r²SCAN predicts that Sc4Zr (I4/m) has a free-carrier plasma frequency of 2.49 eV, a vF,rms of 2.15 ×10⁵ m/s, a ρλ of 18.3 ×10⁻¹⁶ Ω m², a lowest plasma frequency ωp of 2.35 eV, a max. plasma freq. of 2.77 eV and a resistivity–mean free path product along the best axis of 14.4 ×10⁻¹⁶ Ω m². r2SCAN+rVV10 gives CsTl3U2Te6 (C2/m) an absolute local spin moment on U including SOC of 2.04 Bohr magnetons. r²SCAN gives Y2Co4GaGe3 (P-4m2) an Y 4d projected DOS at the Fermi level (states/eV per Y atom) of 0.66, a Co 3d projected DOS at the Fermi level (states/eV per Co atom) of 0.96, a Ga 4s projected DOS at the Fermi level (states/eV per Ga atom) of 0.035, a Ga 4p projected DOS at the Fermi level (states/eV per Ga atom) of 0.45, a Ge 4s projected DOS at the Fermi level (states/eV per Ge atom) of 0.029 and a Ge 4p projected DOS at the Fermi level (states/eV per Ge atom) of 0.32. r2SCAN+rVV10 gives RbKNbBr6 (P-31c) an average net Bader charge per Rb atom of 0.86 e, an average net Bader charge per K atom of 0.86 e, an average net Bader charge per Nb atom of 2.00 e and an average net Bader charge per Br atom of -0.62 e.